| compound | space group | functional | mean atomic volume [Å^3/atom] |
|---|---|---|---|
| AgCd2InS4 | Pmn21, #31 | r²SCAN | 25.0 |
| Sn4Se3S | Pm | HSE06 | 27.2 |
| L12 NpGa3 | - | r²SCAN | 19.4 |
| BaCu2Ga2 | I4/mmm, #139 | r²SCAN | 21.6 |
| La8Ga2Ti2O19 | P-1, #2 | r²SCAN | 15.9 |
| NaBi3O4Br2 | Amm2, #38 | r²SCAN | 19.7 |
| Sc5Te8 | C2/m | r²SCAN | 30.8 |
| Ca12Bi7Ge12AsO48 | R-3, #148 | r²SCANh | 13.4 |
| SrFeIrO6 | P312, #149 | r²SCAN | 13.1 |
| CaAg10Al2 | Fmmm, #69 | r²SCAN | 18.4 |
| Ca2PtIrO6 | P21/c, #14 | r²SCAN | 11.5 |
| YBi3Ru4O14 | R-3m | r²SCAN | 12.4 |
| Fe8Al3 | R-3m, #166 | r²SCAN+rVV10 | 12.1 |
| chalcopyrite ZnSiP2 | - | r²SCAN+rVV10 | 18.8 |
| LaNb3O9 | P21/m, #11 | HSE06 | 14.8 |
| Mg2HgSe3 | Cc | HSE06 | 27.3 |
| Bi4ZnO9 | P2/c, #13 | HSE06 | 14.4 |
| Dy2HfO5 | Cmcm, #63 | r²SCAN | 15.5 |
| PrHI2 | R3m, #160 | r²SCAN | 30.6 |
| Sn3WO6 | C2/c, #15 | HSE06 | 16.9 |
| CoNi12Ge3 | P4/mmm | r²SCAN | 10.9 |
| Ta5Ga2Si | I4/mcm, #140 | r²SCAN | 16.3 |
| ZnGaSbTe | R3m, #160 | r²SCAN+rVV10 | 28.3 |
| Y5Te7 | C2/m, #12 | r²SCAN | 32.3 |